DFT results

compound; symmetry; case; functional; remark; result
BiTeCl (bismuth tellurochloride); -; two-dimensional crystal; DFT-LDA; -; calculated E_g 1.74 eV
Cd5Se4Te; R3m; +0.5% biaxial strain in the (11-20) plane; Stillinger-Weber (force field); -; "E_strain 0.446 meV atom⁻¹; average in-plane stress (tensile positive) 0.492 GPa"
Sr2W3O8; C2/m; -; HSE06 hybrid DFT; doubtful: a missing or small moment may come from starting with too little spin, or none; calculated E_g 0.00 eV
Cd3STe4Zn2; R3m; -; HISS; -; "calculated lowest direct band-gap energy E_dir 1.316 eV; hole effective mass (harmonic mean over directions) 0.296 mₑ"
Pb2ScBiO6; Fm-3m; on the lattice of Ba2ScBiO6; HSE06 hybrid DFT; -; calculated lowest direct band-gap energy E_dir 3.404 eV
AgGaNiPd; Pmmm; -; PBEsol+SOC; -; density of states within about 0.2 eV of the Fermi energy 0.287 states/eV per atom
Hg3MgTe4; R3m; -; DFT-LDA; -; "elastic stiffness c44 10.51 GPa; Poisson's ratio (Voigt–Reuss–Hill average) 0.379; speed of sound (longitudinal, polycrystalline) 3.074 km s⁻¹; shear sound speed (polycrystalline) 1.358 km s⁻¹; Debye temperature from elastic constants 141.7 K"
Al3CoTi4; Cm; -0.5% (001) biaxial strain; GGA-PBEsol; -; "density of states within about 0.2 eV of the Fermi energy 0.963 states/eV per atom; E_strain 0.454 meV atom⁻¹; average in-plane stress (tensile positive) -0.848 GPa"